Calculated properties

r2SCAN+rVV10 run on C16H10CuF6N2O2 (No. 2) finished: spin splitting between the valence band edges = 0.07 eV, conduction band edge splitting ΔEc between spin channels = 1.01 eV
r2SCAN+U run on KV(SO4)2 (R-3) finished: spin splitting between the valence band edges = 1.50 eV, conduction band edge splitting ΔEc between spin channels = 1.31 eV
r²SCAN run on AmLi5O6 (No. 12) finished: spin splitting between the valence band edges = 0.60 eV, conduction band edge splitting ΔEc between spin channels = 1.17 eV
r²SCAN run on C6CuFeK2N6 (No. 12) finished: spin splitting between the valence band edges = 0.00 eV, conduction band edge splitting ΔEc between spin channels = 3.36 eV
r²SCAN run on PbEuF7 (P21) finished: spin splitting between the valence band edges = 1.11 eV, conduction band edge splitting ΔEc between spin channels = 1.97 eV
r2SCAN+rVV10 run on C10H11Br2CuNO5S (No. 2) finished: spin splitting between the valence band edges = 0.06 eV, conduction band edge splitting ΔEc between spin channels = 1.03 eV
r2SCAN+U run on Fe2Ti3Sb(PO4)6 (P1) finished: spin splitting between the valence band edges = 0.81 eV, conduction band edge splitting ΔEc between spin channels = 0.01 eV
r²SCAN run on CsGdO8Se2 (No. 147) finished: spin splitting between the valence band edges = 0.00 eV, conduction band edge splitting ΔEc between spin channels = 0.09 eV
r2SCAN+U run on CoCu2Mn3O24P6 (No. 1) finished: spin splitting between the valence band edges = 0.70 eV, conduction band edge splitting ΔEc between spin channels = 0.34 eV
r2SCAN+U run on CNa2O7SiV (No. 11) finished: spin splitting between the valence band edges = 1.23 eV, conduction band edge splitting ΔEc between spin channels = 0.75 eV
r2SCAN+U run on CsCeCr2O8 (C2/m) finished: spin splitting between the valence band edges = 2.82 eV, conduction band edge splitting ΔEc between spin channels = 0.03 eV
r2SCAN+U+rVV10 run on CdMnBr4 (R-3m) finished: spin splitting between the valence band edges = 0.53 eV, conduction band edge splitting ΔEc between spin channels = 0.15 eV
r2SCAN+U+rVV10 run on copper(II) tetrachlorogallate (CuGa2Cl8) (No. 14) finished: spin splitting between the valence band edges = 0.05 eV, conduction band edge splitting ΔEc between spin channels = 3.22 eV
r2SCAN+rVV10 run on C4H5GdN2O7S (P21/c) finished: spin splitting between the valence band edges = 0.01 eV, conduction band edge splitting ΔEc between spin channels = 0.09 eV
r2SCAN+U run on TmMnO3 (P63cm) finished: spin splitting between the valence band edges = 0.49 eV, conduction band edge splitting ΔEc between spin channels = 0.61 eV
r²SCAN run on Li4O6RhZr (No. 5) finished: spin splitting between the valence band edges = 0.21 eV, conduction band edge splitting ΔEc between spin channels = 2.05 eV
r2SCAN+U run on Ca3Co(SeO3)4 (I41/a) finished: spin splitting between the valence band edges = 0.55 eV, conduction band edge splitting ΔEc between spin channels = 0.53 eV
r2SCAN+rVV10 run on NiH3IO6·6H2O (No. 7) finished: spin splitting between the valence band edges = 0.30 eV, conduction band edge splitting ΔEc between spin channels = 0.01 eV
r²SCAN run on InMo4Se8 (No. 216) finished: spin splitting between the valence band edges = 0.09 eV, conduction band edge splitting ΔEc between spin channels = 0.62 eV
r2SCAN+U run on Ba6Co5O24Si6Zn (No. 1) finished: spin splitting between the valence band edges = 0.03 eV, conduction band edge splitting ΔEc between spin channels = 0.00 eV
r2SCAN+rVV10 run on Ce2NpRb3S6 (No. 12) finished: spin splitting between the valence band edges = 2.18 eV, conduction band edge splitting ΔEc between spin channels = 0.26 eV
r2SCAN+rVV10 run on C7H7CeN2O8 (No. 2) finished: spin splitting between the valence band edges = 2.86 eV, conduction band edge splitting ΔEc between spin channels = 0.01 eV
r2SCAN+U run on Co8LiO16 (No. 1) finished: spin splitting between the valence band edges = 0.08 eV, conduction band edge splitting ΔEc between spin channels = 0.09 eV
r2SCAN+U run on Mn2O5P (No. 62) finished: spin splitting between the valence band edges = 1.67 eV, conduction band edge splitting ΔEc between spin channels = 1.97 eV
r2SCAN+U run on NpO6Rb3Sr2 (No. 12) finished: spin splitting between the valence band edges = 1.52 eV, conduction band edge splitting ΔEc between spin channels = 0.61 eV
r2SCAN+U run on Co3F4O2 (No. 12) finished: spin splitting between the valence band edges = 0.13 eV, conduction band edge splitting ΔEc between spin channels = 0.87 eV
r²SCAN run on F4GdK (No. 62) finished: spin splitting between the valence band edges = 0.07 eV, conduction band edge splitting ΔEc between spin channels = 1.76 eV
r2SCAN+U+rVV10 run on BiCl6CrRb (No. 5) finished: spin splitting between the valence band edges = 1.90 eV, conduction band edge splitting ΔEc between spin channels = 0.95 eV
r2SCAN+rVV10 run on Na3NpPu2Se6 (No. 12) finished: spin splitting between the valence band edges = 1.66 eV, conduction band edge splitting ΔEc between spin channels = 1.08 eV
r²SCAN run on CaLa2N4Np (No. 42) finished: spin splitting between the valence band edges = 0.96 eV, conduction band edge splitting ΔEc between spin channels = 0.22 eV
r2SCAN+U run on CrMgO12P3Ti (No. 161) finished: spin splitting between the valence band edges = 0.72 eV, conduction band edge splitting ΔEc between spin channels = 0.02 eV
r2SCAN+U run on Br6KTl2U (No. 146) finished: spin splitting between the valence band edges = 1.96 eV, conduction band edge splitting ΔEc between spin channels = 0.12 eV